DFT results

Formula	Space group	Case	Functional	Remark	Axial ⁹¹Zr hyperfine coupling b (A∥ = a + 2b) [MHz]
monoclinic ZrO2	P21/c	Sr on Zr's site, charge -1, spin 1/2, about C1 symmetry, nucleus: Zr with 7 O at 2.03 to 2.32 Å, 3.92 Å from the atom with the most spin	r²SCAN on HSE06 geometries	this charge is never the stable one; the isotropic part lacks core polarization; in a test radical the isotropic part was over 25% off the all-electron value	-4.09